Sc₃InB₄ (Pmmm); r2SCAN meta-GGA (remark: metallic, and in good metals electrons carry most of the heat); electronic thermal conductivity κe at 300 K estimated using the Wiedemann-Franz law: 37 W m⁻¹ K⁻¹; Pugh's ratio B/G: 1.17; compressional wave velocity: 7.74 km/s; shear wave velocity: 4.89 km/s; average speed of sound: 5.38 km/s; Debye temperature: 684 K; lower limit of lattice thermal conductivity: 1.8 W m⁻¹ K⁻¹
LaAu₄Sn₁₂ (Im3̄); r2SCAN meta-GGA; average volume of lanthanum atoms by Bader partitioning: 26.9 Å^3; average volume of gold atoms by Bader partitioning: 25.8 Å^3; average volume of tin atoms by Bader partitioning: 26.1 Å^3
beta-sodium thiophosphate; r2SCAN shifted to the HSE06 gap; direct absorption onset at α = 10 μm⁻¹: 5.31 eV; direct optical absorption coefficient α at λ = 589 nm: 0.00 per μm; theoretical maximum power conversion efficiency of a 0.5 μm thick solar cell from direct absorption: 0.0 %
CuHg₂InS₄ (Pmn2₁); HSE06 + spin-orbit coupling; electron effective mass m*: 0.10 m₀